First-principles data

When cubic ZnS (F-43m) with Al at 6.25% of the Zn positions and a dopant density of 1.6 × 10²¹ /cm³ (neutral dopants in a periodic supercell, lattice constants fixed at the undoped r2SCAN values, -43m site symmetry) is calculated with r²SCAN (remark: not checked against measurements), the mean nearest-neighbor distance of Al is 2.279 Å, the displacement of Al from the lattice site is 0.00 Å and the mean nearest-neighbor distance of the replaced atom in the undoped host is 2.334 Å.